Calculated properties

[PW91] CoNiAl2 (space group Cmmm), +1% biaxial strain in the (001) plane, other dimensions held: density of states within about 0.2 eV of the Fermi level = 0.618 states/eV per atom
[PBEsol] CuHP2O6 (space group R32) (remark: doubtful): density of states within about 0.2 eV of the Fermi level = 0.084 states/eV per atom
[WC] TiCoCu2 (space group Pmmm), -0.75% uniaxial strain along [100]: density of states within about 0.2 eV of the Fermi level = 0.615 states/eV per atom, mean Fermi velocity = 3.199 10⁵ m/s, spin polarisation near the Fermi level = -19.36 %, largest spin moment on one atom = 0.614 μB
[LDA+U] NaFeNb₂O₆ (space group P4/mmm): density of states within about 0.2 eV of the Fermi level = 0.324 states/eV per atom, spin polarisation near the Fermi level = -27.35 %, largest spin moment on one atom = 3.491 μB
[PBE] AgCuAl₂ (space group P-3m1): density of states within about 0.2 eV of the Fermi level = 0.386 states/eV per atom, mean Fermi velocity = 10.04 10⁵ m/s
[rSCAN] TlAuBi₂ (space group P4/mmm) (remark: doubtful: the k-mesh, or the interpolation on it, may be too coarse): density of states within about 0.2 eV of the Fermi level = 0.528 states/eV per atom, mean Fermi velocity = 8.251 10⁵ m/s
[LDA] W₇Mo (space group C2/m): density of states within about 0.2 eV of the Fermi level = 0.502 states/eV per atom
[PBE] MgAu₂SiO₄ (space group P-3m1): density of states within about 0.2 eV of the Fermi level = 0.678 states/eV per atom
[PBEsol] FeNbS₄ (space group P-6m2): density of states within about 0.2 eV of the Fermi level = 0.675 states/eV per atom, spin polarisation near the Fermi level = -14.31 %, largest spin moment on one atom = 1.364 μB
[PBE] Ru₂IrNi₂Al₅ (space group P4mm), (001) biaxial strain, ε = +2.25%: density of states within about 0.2 eV of the Fermi level = 0.459 states/eV per atom
[PBE] BaCaNb₂O₆ (space group P4/mmm): density of states within about 0.2 eV of the Fermi level = 0.247 states/eV per atom
[LDA] zirconium trichloride (space group P6₃/mcm), (11-20) biaxial strain, ε = +2% (remark: doubtful): density of states within about 0.2 eV of the Fermi level = 0.440 states/eV per atom